DFT results

Q: What does LAK on r²SCAN geometries give for a Ga atom (bonded to 4 O; 3.20 Å from the defect) at an O vacancy holding one H (charge +1; as H on metal; the missing O was bonded to 2 In, 1 Ga and 1 Zn; nearest metals Ga at 1.6 Å, Zn at 2.1 Å, In at 2.4 Å, In at 2.5 Å and Ga at 3.2 Å) in In-Ga-Zn oxide (amorphous, 4:1:1 metal atomic ratio) (remark: such values missed their lab check; a learned potential made the glass)?
A: The ⁷¹Ga quadrupolar coupling constant C_Q is 17.5 MHz.

Q: What does PBEsol give for Si substituting for Al at the coincidence interface of NiAl(110) with N-terminated wurtzite AlN(000-1) (one solute atom per 0.93 nm², matched at 8:11 surface cells, rotated by 12.4°, AlN strained by 3.7% and -2.7%) (remark: not checked against measurements; an idealized interface, with no sites tried inside the AlN)?
A: The E_seg,min (from a substitutional site in bulk NiAl, negative if bound) is -0.30 eV.

Q: What does optB88-vdW//rev-vdW-DF2 give for the reaction Si2Cl6* → 2 SiCl3* on Ni/Si-terminated NiSi(111) precovered with 0.6 iPr-dad per nm² (1.54 nm² cell, iPr-dad: 1,4-diisopropyl-1,4-diazabutadiene) (remark: the same calculation in rev-vdW-DF2 missed its lab check on clean surfaces' barriers; only an estimate, as no saddle converged; the clean surface's cell may differ in width; the clean surface's value is doubtful)?
A: The transition-state destabilisation relative to the clean surface, both energies referenced to the gas (positive = less stable) is -0.51 eV.

Q: What does r²SCAN with half a core hole give for an O atom (neighbours In at 2.04 Å (which has 5 O), In at 2.11 Å (5 O), In at 2.14 Å (5 O); 2.62 Å from the defect) at an O vacancy (charge +2; the missing O was bonded to 4 In; nearest metals In at 2.1 Å, In at 2.4 Å, In at 2.4 Å, In at 2.7 Å and In at 3.6 Å) in In-Ga-Zn oxide (amorphous, 10:1:1 metal atomic ratio) (1 eV broadening, energy scale calibrated to ZnO's measured peak) (remark: such values missed their lab check; a learned potential made the glass)?
A: The oxygen K-edge XAS onset (0.25 Mb cross-section threshold) is 530.94 eV, the centroid energy of the O K-edge absorption spectrum between 528 and 548 eV is 538.39 eV, the E_peak (O K-edge XAS, peak 1 of 4) is 533.8 eV, the absorption peak position E_peak at the O K edge (peak 2 of 4) is 536.4 eV, the O K-edge absorption peak energy (3rd of 4 peaks) is 538.9 eV and the O K-edge XAS peak position (4th of 4 peaks) is 543.1 eV.

Q: What does rev-vdW-DF2 give for CO adsorbed on Si-terminated tetragonal MoSi2(112) precovered with 9.7 CO per nm² (1.24 nm² cell) (remark: the surface itself rearranges; the layer rearranges into a lower form than its reference; the layer has a lower arrangement that the search missed; may include a further rebuilding of the surface)?
A: The Bader charge on the adsorbate (net) is -2.32 e, the adsorption-induced work function change is -0.09 eV and the largest harmonic frequency of the adsorbed species is 1017 cm-1.

Q: What does RPBE//r²SCAN+rVV10 give for the reaction N-Zr(C5H5)(NMe2)2* + N2H4 → N-Zr(C5H5)(NMe2)(NHNH2)* + HNMe2 (co-reactant's ligand exchange; following N-H* + ZrCp(NMe2)3 → N-Zr(C5H5)(NMe2)2* + HNMe2; the grafted Zr is bonded to one NH of the surface) on β-Si3N4(0001) with 6.0 NH2 and 6.0 NH per nm² (1.50 nm² cell) (remark: not checked against measurements)?
A: The pre-reaction adsorption energy (negative = energetically favorable) is 0.05 eV, the reaction energy with reactants and products at infinite separation is -0.20 eV, the energy of reaction ΔE_r at the most favourable site studied (reactants and products both separated) is -0.57 eV, the reaction energy ΔE_r before product desorption, referenced to the separated reactants is 0.61 eV and the desorption energy E_des of the gaseous product is -0.81 eV.

Q: What does r2SCAN give for amorphous SnO2 containing an H_i defect (charge -1, with H bonded to Sn at 1.70 Å, and 2.11 Å from the nearest O) (remark: a learned potential made the glass; this method's wavenumbers just missed their lab check)?
A: The maximum harmonic vibrational wavenumber of H is 1924 cm-1 and the Bader charge of H is -0.30 e.

Q: What does r2SCAN give for Cl trapped at a vacancy of W in WSi2 (I4/mmm, No. 139) (Cl next to 5 Si) (remark: not checked against measurements)?
A: The binding energy E_b between the vacancy and the Cl interstitial (zero-point vibrations omitted, positive if binding is favourable) is 6.07 eV and the binding energy E_b between the vacancy and the Cl interstitial (zero-point vibrations included, positive if binding is favourable) is 6.09 eV.

Q: What does r²SCAN+rVV10 give for Pb single atom + V_S(top) in free-standing 1T-PtS2 monolayer (where it lands from below)?
A: The Bader charge of Pb is 1.01 e, the Pb magnetic moment (Hirshfeld) is 0.00 μB, the total spin magnetic moment is 0.0 μB, the nearest-neighbor Pb–S distance is 2.65 angstrom and the nearest-neighbor Pb–Pt distance is 2.92 angstrom.

Q: What does r2SCAN give for O vacancy with added S near the amorphous HfO2/amorphous InGaZnO4 interface (0.8 Å into the amorphous InGaZnO4 from interface 1) (remark: one site in one model; shallow levels aren't counted; the passivant doesn't stay bonded at the defect; includes a wider rearrangement of the stack; a more oxidized form may be more stable)?
A: The stable charge state at the VBM of amorphous InGaZnO4 is 6 e.

Q: What does HSE06 give for an O atom (bonded to 3 In at 2.03 to 2.16 Å; 3.0 Å from the defect's centre; 4.2 Å into the amorphous In2O3 from the interface) at an O vacancy (charge 0; 1.3 Å into the amorphous In2O3 from the interface) in a stack of a-HfO2/a-In2O3 stack (remark: one small model of the interface)?
A: The O IAO charge (ground state) is -0.84 e.

Q: What does transition-state theory on HSE06//r²SCAN+rVV10 with r²SCAN+rVV10's prefactor give for an isolated Mg adatom on the bare AlN(10-10) surface (remark: the same calculation in r2SCAN+rVV10 missed its lab check on barriers)?
A: The hop frequency per pathway in the easiest direction at 25 °C is 6.4e+08 s⁻¹, the hop frequency per pathway in the easiest direction at 100 °C is 3.6e+09 s⁻¹, the hop frequency per pathway in the easiest direction at 250 °C is 2.6e+10 s⁻¹ and the hop frequency per pathway in the easiest direction at 400 °C is 8e+10 s⁻¹.

Task: estimate the r²SCAN+rVV10 result for (001)-oriented polar orthorhombic Hf0.5Zr0.5O2 (space group Pca2_1) between short-circuited (110)-oriented tungsten electrodes (8 cation planes thick, ordered alloy, bcc W strained to fit the film, abrupt single-domain model, polarization counted from cubic fluorite, with 1/2 O removed and 1/2 N added for each outermost cation at its top interface, polarized away from the top interface) (remark: not checked against measurements).
Answer: out-of-plane electric field in the film (negative when opposite to the polarization) 2.6 MV/cm

Task: estimate the HSE06 result for vanadium replacing B in cubic BN (charge 0, spin 1, about Td symmetry, nucleus: B with 4 N at 1.52 to 1.58 Å, 2.61 Å from the atom with the most spin, mean of 12 alike) (remark: in a test radical the isotropic part was over 25% off the all-electron value).
Answer: isotropic component of the boron-11 hyperfine interaction 7.05 MHz and ¹¹B anisotropic hyperfine constant b (A∥ = a + 2b) 1.40 MHz

Task: estimate the HSE06 on r²SCAN geometries result for an In atom (bonded to 6 O; 2.57 Å from the defect) at interstitial H (charge +1; as a hydroxyl; nearest metals Zn at 2.2 Å, In at 2.6 Å, In at 2.7 Å, In at 2.7 Å and In at 2.9 Å) in amorphous In-Zn oxide (In:Zn = 1:1) (remark: such values missed their lab check, which had only other elements; a learned potential made the glass; the sign means little, as η is near 1).
Answer: ¹¹⁵In nuclear quadrupole coupling constant (C_Q) -236 MHz

Task: estimate the ωB97M-V//ωB97X-D3(BJ) result for the gas-phase reaction Hf(CH3O)3Cp + SiH(OSiH3)3 → HfH(CH3O)3 + Si(OSiH3)3(cyclo[CHCHCHCHCH]) (second reactant: a molecular model of a hydride; surface modeled: silica) (remark: not checked against measurements).
Answer: enthalpy of reaction at 298 K 130.1 kJ mol⁻¹, ΔG_r at 1 bar and 100 °C 127.0 kJ mol⁻¹, ΔG_r at 1 bar and 200 °C 125.8 kJ mol⁻¹, ΔG_r at 1 bar and 300 °C 124.4 kJ mol⁻¹ and ΔG_r at 1 bar and 400 °C 123.0 kJ mol⁻¹

Q: What does r2SCAN give for N on Si's site near the interface of pseudomorphic Si0.75Ge0.25 on Si(001) (0.3 Å into the Si from interface 1, at a site bonded to 4 Si) (remark: one site in one model; the same calculation in HSE06 missed its lab check)?
A: The (0/-1) charge transition level above the VBM of Si0.75Ge0.25 is 0.40 eV.

Q: What does DD-RSH-CAM give for Pb replacing Ga in luzonite-type Ga0.75Al0.25As (an ordered alloy) (remark: this method missed its lab check on levels)?
A: The 300 K emission peak width (FWHM) for capture of a VBM hole by the 0 charge state is 0.22 eV.

Task: estimate the r²SCAN with HSE06 band edges result for As replacing O in polar orthorhombic HfO2 (Pca2_1, No. 29) (on the 4a site with 3 Hf + 1 O neighbours at a mean 2.21 Å, in the growth that favours it most, with chemical potentials relative to the elements of -0.22 eV for As and -4.64 eV for O) (remark: an unsure finite-size correction; not checked against measurements).
Answer: ΔE_f(q = +7) with the Fermi energy at the VBM -10.59 eV and ΔE_f(q = +6) with the Fermi energy at the VBM -8.16 eV

Q: What does r2SCAN give for O_i in a-In-Ga-Zn-O (In:Ga:Zn = 2:1:2) (at a site where it rests at charge 0 as a peroxide ion, with O bonded to Ga at 1.88 Å, In at 2.24 Å, and O bonded to In at 2.19 Å, In at 2.24 Å, Fermi level at the conduction band minimum, against ½O2) (remark: a learned potential made the glass; not checked against measurements, and a related check on crystals missed; one site in one model; includes a lasting rearrangement of the glass)?
A: The formation energy at charge -2 is -0.55 eV.

Task: estimate the PBEsol result for the band of the Si-O stretch of OH bonded to Si (mixed with the motion of the slab's own bonds; bend of OH bonded to Hf and Si; 5 modes per cell) at the reacting site after the step O-H* + Hf(OMe)4 → O-Hf(OMe)3* + MeOH on (101) surface of α-cristobalite SiO2 with 4.9 Q³ silanols/nm² (1.6 nm² cell) (remark: such values missed their lab check in r2SCAN+rVV10; the product may have lower forms).
Answer: intensity-weighted mean harmonic frequency 954 cm-1

Task: estimate the DD-PBE0 on HSE06 geometries result for Ag replacing In in c-In2O3 (charge -1, spin 1/2, on the In site with 6 O at a mean 2.19 Å, about C2 symmetry, nucleus: O with 3 In at 2.13 to 2.18 Å and 1 Ag at 2.29 Å, 2.29 Å from the atom with the most spin, mean of 2 alike).
Answer: isotropic hyperfine interaction with the oxygen-17 nucleus -34.9 MHz, anisotropic ¹⁷O hyperfine coupling constant b (A∥ = a + 2b) -16.9 MHz, ¹⁷O quadrupole coupling constant 1.06 MHz and local spin population from Voronoi analysis 0.100 electrons

Q: What does HSE06 (partly with r²SCAN force constants) + T-matrix and Boltzmann transport give for Ba on a lattice site in C (Fd-3m, No. 227) (charge +2, 2 unpaired electrons, no free-carrier scattering) (remark: the same calculation in r2SCAN missed its lab check on dopants that give free carriers; leaves out scattering by the defect's spin or reorientation; from a small supercell, whose images affect the defect strongly)?
A: The defect concentration for a 10% reduction in lattice thermal conductivity at 300 K is 9e+17 cm^-3 and the defect concentration for a 50% reduction in lattice thermal conductivity at 300 K is 1.3e+19 cm^-3.

Task: estimate the rev-vdW-DF2 result for Ti(N(CH3)2)2Cl2 adsorbed on Si-terminated C54-TiSi2(111) precovered with 8.8 Si per nm² (1.82 nm² cell) (remark: the search may have missed a lower arrangement of the layer).
Answer: Bader charge on the adsorbate (net) -0.04 e, adsorption-induced work function change 0.05 eV and largest harmonic frequency of the adsorbed species 3011 cm-1